SnH3Cl in No. 36 | vdW-DF | volume 19.9 Å^3/atom
Pb6Se5S in No. 189 | MACE-MPA-0 (machine-learned potential) | volume 30.0 Å^3/atom
Au4Cu3Li in No. 139 | r2SCAN | compression modulus 131 GPa
UPdAl in No. 189 | SevenNet-0 (machine-learned potential) | C44 34.59 GPa | VRH Poisson's ratio 0.401 | aggregate compressional wave velocity V_P 3.491 km/s | polycrystalline transverse sound velocity 1.417 km/s | Debye temperature from elastic constants 177.4 K
CsHgN3O6 in R3, -4.5% biaxial strain in the (0001) plane, other dimensions held | PBEsol (remark: doubtful) | hole effective mass m_h* harmonically averaged over directions 1.227 m_0
WCo3Si5 in No. 119 | r2SCAN+rVV10 | volume 13.1 Å^3/atom
Fe3Co4Ni3 in P3m1 | HSE06 (remark: doubtful: it includes the strain energy of another functional's geometry) | ΔE_f 0.01 eV/atom
ZnGaAlSe3Te in No. 1 | SevenNet-l3i5 (machine-learned potential) | min. optical phonon freq. at Γ (imag. as negative) 67.14 1/cm